Simulation summary

PET-OMat-S (machine-learned potential) run on W2Al5 (space group P4/mbm) (remark: without LO-TO splitting) finished: highest phonon wavenumber at q = 0 (without LO–TO splitting) = 390 1/cm
DFT (r2SCAN) run on Li2MnBr4 (space group Cmmm, no. 65), Zn substituting for Li (ZnLi), substituted fraction x = 1/8 finished: lattice parameter along the a axis = 7.871 Å, lattice parameter b = 11.11 Å, lattice parameter c = 3.891 Å, mean dopant-site bond length (CN = 6) = 2.850 Å, volume change per atom = 2.078 %
DFT (PBEsol) run on Sr3Al2Ge4 (space group C2/m), (110) surface, 11.8 Å film (remark: doubtful: the differences between the cells may be largely numerical noise or rounding) finished: work function = 3.1 eV
DFT (LDA) run on CaPd4Sn2(101) slab (space group I4/mcm, no. 140), t_film = 11.6 Å finished: DOS within ~0.2 eV of EF = 0.448 states/eV per atom
hybrid DFT (HSE06) run on InPd4Sb3(100) slab (space group Imm2, no. 44), t_film = 8.1 Å finished: work function = 4.7 eV
vdW-DF2 run on ScTi2Al4 (space group I4/mmm, no. 139), neutral Al on the Ti site (AlTi), 28-atom supercell finished: DOS within ~0.4 eV of EF = 0.847 states/eV per atom
MS-B86bl run on FeSi2 (space group Cmce), Pb substituting for Fe (site 1 of 2), 1 in 8 finished: energy of substitution = 7.0 eV
DFT (PBEsol) run on InCrO2(11-20) slab (space group R-3m, no. 166), t_film = 9.0 Å finished: γ_surf = 1.4 J m-2
DFT (PBEsol) run on V3CrFe10 (space group Amm2, no. 38) finished: mass density = 8.055 g/cm3, average nearest-neighbor distance = 2.415 Å, lattice parameter along the a axis = 4.018 Å, lattice parameter b = 4.018 Å, lattice parameter c = 19.50 Å, average distance from Cr to its 8 nearest neighbors = 2.464 Å
HISS run on BeGeSb2(110) slab (space group I-42d, no. 122), t_film = 8.2 Å finished: calculated band gap = 0.6 eV
DFT (PBEsol) run on Pb3O4(100) slab (space group Pbam, no. 55), t_film = 10.2 Å finished: electron affinity = 4.8 eV
hybrid DFT (HSE06) run on Sc6Ru5Ge (space group Immm, no. 71) finished: DOS within ~0.4 eV of EF = 0.307 states/eV per atom
hybrid DFT (HSE06) run on YMn3AlGa3O12 (space group R-3) (remark: not the ground state) finished: net spin moment = 0.6 Bohr magnetons per atom
N12 run on Ba2NiTe4O10Cl2 (space group P-1, no. 2), neutral missing Cl atom (VCl), 38-atom supercell finished: net spin magnetisation per cell = 3 μB, maximum spin magnetic moment on a single atom = 1.423 μB
DFT (LDA) run on Sc2ZrCoCu2Al3 (space group Amm2, no. 38), neutral missing Zr atom (VZr), 36-atom supercell finished: DOS within ~0.4 eV of EF = 0.849 states/eV per atom
DFT (r2SCAN) run on D019 WIr3, Au substituting for Ir (AuIr), substituted fraction x = 1/18 finished: energy of substitution = 1.9 eV